| Formula | System | Method | Remark | Barrier to domain-wall motion in the defect-free reference, same wall area [eV] |
|---|---|---|---|---|
| paired Al_Hf and V_O at the 180° DW on (010) in o-Hf0.5Zr0.5O2 (Pca2_1) | charge state +1, 3-fold O site, defect positions (0, 0, 0) and (-0.25, -0.25, 0.25) in the cell of the nonpolar parent phase, alternating cation layers along c, tetragonal pattern and polar-layer registry preserved, 1 defect/53 Å² of wall, O atoms stay in their cation tetrahedra as the wall advances | LDA on r2SCAN+rVV10 geometries | not checked against measurements | 0.080 |
| La-doped 180° (010) domain wall (La on the Hf site) in the polar orthorhombic Pca2_1 phase of HfO2 | with the tetragonal pattern reversed and the polar layers in register, which is locally Pbca, charge -1, defect at (0, 0, 0) of the non-polar parent's cell, one defect per 53 Å² of wall, wall moving with oxygen staying in its cation tetrahedron | HSE06 on r2SCAN+rVV10 geometries | not checked against measurements | 1.934 |
| paired Al_Zr and V_O at the 180° DW on (010) in o-ZrO2 (Pca2_1) | Pbca-like DW, reversed tetragonal mode, in-register polar layers, q = +1, pair at nonpolar parent positions (0, 0, 0) and (0.25, -0.25, -0.25), O site (CN = 3), A_DW = 54 Å² per pair, DW motion via the through-cation-plane O path | HSE06 on r2SCAN+rVV10 geometries | not checked against measurements | 0.768 |
| V_O at the 180° domain wall parallel to (010) in the polar orthorhombic Pca2₁ phase of HfO2 | with the tetragonal pattern kept and the polar layers in register, at -1% biaxial strain across the polar axis, charge +2, defect at (0.25, 0.25, 0.25) of the non-polar parent's cell, 4-fold O site, one defect per 53 Å² of wall, wall moving with oxygen staying in its cation tetrahedron | HSE06 on r2SCAN+rVV10 geometries | not checked against measurements | 0.193 |
| paired Y_Hf and V_O at the 180° DW on (100) in o-Hf0.5Zr0.5O2 (Pca2_1) | charge state +1, 3-fold O site, defect positions (0, 0, 0) and (0.25, -0.25, -0.25) in the cell of the nonpolar parent phase, alternating cation layers along c, tetragonal pattern and polar-layer registry preserved, 1 defect/51 Å² of wall, O atoms stay in their cation tetrahedra as the wall advances | r2SCAN on r2SCAN+rVV10 geometries | not checked against measurements; depends on the cell's width | 0.292 |
| H in place of O at the 180° domain wall on (010) in polar orthorhombic (Pca21) HfO2 | with the tetragonal pattern kept and the polar layers in register, charge +1, defect at (0.25, 0.25, 0.25) of the non-polar parent's cell, 4-fold O site, one defect per 53 Å² of wall, wall moving with oxygen staying in its cation tetrahedron | HSE06 on r2SCAN+rVV10 geometries | not checked against measurements | 0.254 |
| wz-AlN with V_N at the 180° DW on (10-10) | motion of a zigzag IDB* constrained to be planar, biaxial basal strain Δa/a = +4%, one defect (q = +1) in each 94 Å² of wall | r2SCAN on r2SCAN+rVV10 geometries | not checked against measurements | 2.039 |
| proton bound to O at the 180° domain wall on (100) in tetragonal BaTiO3 | pseudomorphic to SrTiO3, q = +1, defect coordinates (0.5, 0.5, 0) referred to the non-polar parent structure, defect coverage of one per 65 Å² of wall, planar wall displacement | PBEsol on r2SCAN+rVV10 geometries | not checked against measurements | 0.307 |
| paired Al_Hf and V_O at the 180° DW on (010) in o-HfO2 (Pca2_1) | Pbca-like DW, reversed tetragonal mode, in-register polar layers, q = +1, pair at nonpolar parent positions (0, 0, 0) and (0.25, -0.25, -0.25), O site (CN = 3), A_DW = 53 Å² per pair, DW motion via the through-cation-plane O path | r2SCAN+rVV10 | not checked against measurements | 0.826 |
| aluminum substituting for zinc at the 180-degree domain wall on (11-20) in wurtzite ZnO | armchair inversion domain boundary, defect charge state +1, one defect per 116 Å² of wall area, wall kept planar as it moves | r2SCAN on r2SCAN+rVV10 geometries | not checked against measurements | 0.966 |
| paired La_Zr and V_O at the 180° DW on (100) in o-ZrO2 (Pca2_1) | with the tetragonal pattern reversed and the polar layers in register, charge +1, defect at (0, 0, 0) and (0.25, -0.25, 0.25) of the non-polar parent's cell, 3-fold O site, one defect per 51 Å² of wall, wall moving with oxygen crossing the cation plane | LDA on r2SCAN+rVV10 geometries | not checked against measurements | 0.103 |
| Sn in place of Ti at the 180° domain wall on (100) in tetragonal BaTiO3 | with a and b clamped to SrTiO3, charge 0, defect at (0.5, 0.5, 0.5) of the non-polar parent's cell, one defect per 65 Å² of wall, wall moving held flat | r2SCAN+rVV10 | not checked against measurements | 0.296 |